{"formula": "TiV4Ru5", "sg": "P4/mmm", "xc": "DFT-r2SCAN", "L* value": 81, "color coordinate a*": 2, "b* value": -5, "C*": 5}
{"formula": "tetragonal ZnAu6Sr", "sg": "No. 123", "xc": "DFT-r2SCAN", "L* value": 85, "color coordinate a*": 0.00, "b* value": 17, "C*": 17}
{"formula": "Rh5IrB4", "sg": "C2/m", "xc": "DFT-r2SCAN", "L* value": 77, "color coordinate a*": 2, "b* value": 7, "C*": 7}
{"formula": "PuFeC2", "sg": "P4/nmm", "xc": "DFT-r2SCAN", "L* value": 77, "color coordinate a*": 1, "b* value": 5, "C*": 5}
{"formula": "orthorhombic Ni4Ca3Si4", "sg": "No. 71", "xc": "DFT-r2SCAN", "L* value": 79, "color coordinate a*": 2, "b* value": 5, "C*": 5}
{"formula": "orthorhombic RhW3B3", "sg": "No. 63", "xc": "DFT-r2SCAN", "L* value": 81, "color coordinate a*": -1, "b* value": 4, "C*": 5}
{"formula": "VMo11", "sg": "Immm", "xc": "DFT-r2SCAN", "L* value": 81, "color coordinate a*": 0.00, "b* value": 1, "C*": 1}
{"formula": "hexagonal ZnNiLa", "sg": "No. 189", "xc": "DFT-r2SCAN", "L* value": 81, "color coordinate a*": 2, "b* value": 2, "C*": 3}